Computed values

Formula & Space group & Case & Method & Remark & Result \\
\hline
monoclinic HfO2 & P21/c & Si on Hf's site next to Si on Hf's site, net spin 0 μB at charge -2 and 1 μB at charge -3, in a metastable form at charge -2 & DFT-r2SCAN & a lower electronic state was found; one charge is never the lowest (negative U); the pair isn't bound at some charges; other motions may carry the capture; one vibration describes it poorly; one charge would lose its carrier to a band; the host also self-traps holes; from an extrapolated curve; such barriers missed their lab check, and real ones can be far lower & Marcus-theory energy barrier to hole capture, initial charge -3 1.15 eV \\
C & Fd-3m & B on C's site next to Ge on C's site, in its lowest form at each charge & DD-r²SCAN & - & algebraically smallest eigenvalue of P_ij, the elastic dipole tensor, in the 0 charge state (positive if the crystal expands) 27.7 eV; second-largest principal component of the elastic dipole tensor for charge state 0 (positive if the defect expands the lattice) 39.7 eV; P_1 in the 0 charge state (elastic dipole principal values ordered P_1 ≥ P_2 ≥ P_3, positive for dilatation of the crystal) 39.7 eV \\
Si-O bond breaking by aqueous F⁻ etchant in the SiF3-OHf(OH)3 cluster model of Hf silicate & - & plus 3 explicit H2O, etchant conc. 1 M, proceeding associatively & ωB97M-V/C-PCM//B3LYP-D4 & this method missed its lab check; includes the metal's uptake of water; the metal may hold too few waters; forms with a further bridge, which can be much lower, were left out & Int3 adduct free energy vs. free reactants (25 °C) -93.8 kJ/mol; fourth transition-state free energy with respect to infinitely separated reactants (silicon–oxygen bond cleavage, 25 °C) -60.8 kJ/mol; Gibbs free energy of the product complex relative to the separated reactants at 25 °C -78.0 kJ/mol \\
Sn impurity at the hcp Ru (10-13)[1-210] symmetric tilt GB & - & substituted for Ru, areal solute concentration 2.25 atoms/nm² & DFT-r2SCAN & - & smallest distance between an tin atom and any ruthenium atom 2.70 Å; Bader charge of the Sn solute 0.63 e; normal expansion relative to the clean grain boundary 0.09 Å \\
BH2 adsorbed on Rh(111) precovered with 1.3 hfac per nm² & - & 1.57 nm² cell, hfac: hexafluoroacetylacetonate & optB88-vdW//rev-vdW-DF2 & the same calculation in rev-vdW-DF2 missed its lab check on clean surfaces; the clean surface's cell may differ in width & shift in adsorption energy vs. the clean surface (positive if weaker) 0.00 eV \\
cobalt (Co) & Fm-3m, cubic & substitutional Pt dopant & RPBE & - & solute local moment 0.3 μ_B; ΔM_tot (defective minus pristine cell) -1.6 μ_B \\
α-cristobalite SiO2(101) with 4.9 single silanols per nm² & - & reaction O-SbCl2* + Te(SiMe3)2 → O-SbCl(Te(SiMe3))* + SiMe3Cl (ligand swap with a co-reactant; following O-H* + SbCl3 → O-SbCl2* + HCl; the grafted Sb is bonded to one O of the surface), 1.63 nm² cell & RPBE//r²SCAN+rVV10 & not checked against measurements & adsorption energy before reaction (negative if bound) 0.31 eV; E(separated products) − E(separated reactants) -0.11 eV; energy of the separated products relative to the separated reactants, at the best site found -0.31 eV; reaction energy excluding product desorption (separated reactants to adsorbed products) 0.06 eV; desorption energy of the gas-phase product -0.17 eV \\
amorphous indium-gallium oxide (2:1 In:Ga) & - & O atom (neighbours In at 2.08 Å (which has 5 O), In at 2.15 Å (5 O), In at 2.24 Å (6 O)), defect-free, melt-quenched sample 4, broadened by 1 eV, energy scale aligned to the experimental peak of ZnO & r²SCAN with half a core hole & not checked against measurements; a learned potential made the glass & cross section at the 1st of 4 maxima in the O K-edge NEXAFS spectrum 0.91 Mb; σ_peak (O K-edge, 2nd of 4 peaks) 0.88 Mb; O K-edge NEXAFS cross section at the 3rd of 4 maxima 0.90 Mb; photoabsorption cross-section σ at O K-edge peak 4 of 4 0.84 Mb \\
amorphous mixed oxide of indium, gallium and zinc in the atomic proportions 2:3:1 & - & Ga atom (neighbours O at 1.82, 1.83, 1.83 and 1.89 Å; nearest metal Ga at 3.31 Å; 2.41 Å from the defect) at interstitial H (charge +1; as a hydroxyl; nearest metals Ga at 2.4 Å, Ga at 2.5 Å, Ga at 3.2 Å, Ga at 3.2 Å and In at 3.5 Å) & r²SCAN ΔSCF & not checked against measurements; a learned potential made the glass; includes a lasting rearrangement of the glass; without the cell's charged background, about 0.2 eV higher per unit of positive charge & Ga 2p core-level binding energy shift relative to the Ga average in the defect-free film 0.09 eV \\
layered hexagonal (held flat) AlN with Zn on 16.7% of the cation sites and Ti on 16.7% of the cation sites & - & clamped to the wurtzite phase's (0001) plane at -1% biaxial strain, one quasi-random Al32Zn8Ti8N48 cell & r²SCAN+rVV10 & - & mean net Bader charge of Al 2.52 e; mean net Bader charge of Zn 1.13 e; mean net Bader charge of Ti 2.03 e; mean net Bader charge of N -2.21 e \\
Zn at the coincidence interface of Rh(111) with cubic (3C) SiC(111) terminated by Si & - & Γ = 1/0.75 atoms/nm², 4:3 interface supercell, twisted by 30°, SiC lattice strained 0.7% and 0.7% & RPBE & not checked against measurements; an idealized interface, with no sites tried inside the SiC & solute binding energy at the most stable site relative to a substitutional site in bulk Rh, negative if bound -0.15 eV \\
product complex of the gas-phase silylation WH2Cp2 + Si2Cl6 → WH(SiCl3)Cp2 + SiHCl3 & - & S = 0 & r²SCAN-D4//ωB97X-D3(BJ) & not checked against measurements & H − H(separated reactants) at 298 K -89.4 kJ/mol \\
Ge(111), with one H on each top Ge atom & - & band of the rock of CH3 bonded to Si (the highest in wavenumber of 3 such; 3 modes per cell) at the reacting site after the step Ge-H* + SiMe3(NMe2) → Ge-SiMe3* + HNMe2, 1.2 nm² cell & r²SCAN+rVV10 & not checked against measurements; the product may have lower forms & IR intensity per cell with the field normal to the surface 74 km/mol \\
amorphous In-Ga oxide (In:Ga = 1:2) & - & In atom (bonded to 5 O at 2.05 to 2.45 Å), defect-free, quenched sample 8 & LAK on r²SCAN geometries & such values missed their lab check, which had only other elements; a learned potential made the glass & ¹¹⁵In quadrupolar coupling constant C_Q -336 MHz \\
tungsten disilicide (WSi2) & I4/mmm, tetragonal & P in an interstitial position, lowest-energy site, P coordinated by 4 Si and 3 W, host Si atoms pushed off their lattice sites, referenced to P2 gas & DFT-r2SCAN & not checked against measurements & solution energy without ZPE correction 5.66 eV; ZPE-corrected solution energy 5.72 eV \\
tantalum nitride (TaN) & P-62m, hexagonal & vacancy-mediated Mg diffusion, substitutional on the Ta site, paired with V_Ta & DFT-r2SCAN & this method missed its lab check; may not be converged with the cell's size & diffusion activation energy at constant vacancy concentration 4.44 eV \\
an N vacancy with added Cl near the interface of Al2SiO5 on GaN(0001) & - & 1.5 Å into the GaN from interface 1, the Ga face, (0001), of GaN against Al2SiO5 & HISS & one site in one model; shallow levels aren't counted & charge state with the lowest formation energy at every Fermi level in the GaN gap 2 e \\
single oxygen vacancy with an added NH unit near the amorphous La2O3/amorphous SiO2 heterointerface & - & 0.5 Å from interface 1 on the amorphous La2O3 side & DFT-r2SCAN & one site in one model; one charge is only metastable; the glass itself may hold the carrier; the same calculation in HSE06 missed its lab check & thermodynamic transition level ε(0/-1) relative to the valence band maximum of amorphous La2O3 4.22 eV \\
monoclinic zirconia & P21/c, monoclinic & La-on-Zr substitution neighboring a Ga-on-Zr substitution, charge -2, atom: O with 3 Zr at 2.03 to 2.13 Å, 2.9 Å from the defect & PBEsol ΔSCF on r²SCAN geometries & such values missed their lab check & O 1s BE shift referenced to the same crystallographic site in the pristine host -1.02 eV; O 1s BE shift referenced to the mean over O sites in the pristine host -0.80 eV \\
CaF2 (111) & - & ligand transfer F* + SiCl4 → Cl* + SiFCl3, which hands Cl to a top Ca atom (originally bonded to 7 F), A = 1.52 nm² per surface cell & rev-vdW-DF2//r²SCAN+rVV10 & r2SCAN+rVV10 missed its lab check on barriers & transition-state energy relative to the initial state of the path 0.49 eV \\
reaction WO2Cl2(g) + H2O(g) → W(s) + 3/2 O2(g) + 2 HCl(g) & - & - & r²SCAN+rVV10//rev-vdW-DF2 & this method missed its lab check, putting depositions too far uphill & electronic contribution to the reaction energy 8.01 eV; ΔG at 200 °C with each gas at 1 bar 6.92 eV; ΔG at 300 °C with each gas at 1 bar 6.73 eV; ΔG at 400 °C with each gas at 1 bar 6.55 eV \\
(0001)-oriented beta-Si3N4 with surface concentrations of 6.0 NH2/nm2 and 6.0 NH/nm2 & - & reaction N-Zr(NMe2)3* + NH3 + NH3 → N-Zr(NH2)(NMe2)2* + HNMe2 + NH3 (co-reactant's ligand exchange; following N-H* + Zr(NMe2)4 → N-Zr(NMe2)3* + HNMe2; the grafted Zr is bonded to one NH and one NH2 of the surface), lateral cell size 1.50 nm² & HSE06-D3(BJ)//r²SCAN+rVV10 & not checked against measurements & net energy change from isolated reactants to isolated products 0.16 eV; E(separated products) − E(separated reactants) at the best site found -0.03 eV; energy change on going from infinitely separated reactants to surface-bound products, before any desorb -0.66 eV; desorption energy of the two gas-phase products 0.82 eV \\
amorphous indium-zinc oxide (1:5 In:Zn) & - & O atom (bonded to 4 Zn; 3.06 Å from the defect) (the lower in coupling of 2 such) at an O vacancy holding one H (charge -1; as H on metal; the missing O was bonded to 2 In and 2 Zn; nearest metals Zn at 1.8 Å, Zn at 2.0 Å, In at 2.3 Å, In at 2.7 Å and Zn at 3.4 Å) & HSE06 on r²SCAN geometries & such values missed their lab check; a learned potential made the glass; it may ionize in a larger cell; metals trap two of the electrons, and in HSE06 such forms are almost never as stable as charge +1 & C_Q (e²qQ/h) of ¹⁷O -2.15 MHz \\
single Co impurity atom in glassy SiO2 with 1 OH group to 6 Si & - & net charge 0, mean of per-cell minimum-energy sites & r²SCAN+rVV10 on r²SCAN geometries & not checked against measurements; the glass is a bond-switching model & solution energy with respect to elemental bulk Co 2.04 eV; solution energy referenced to the isolated Co atom -2.85 eV \\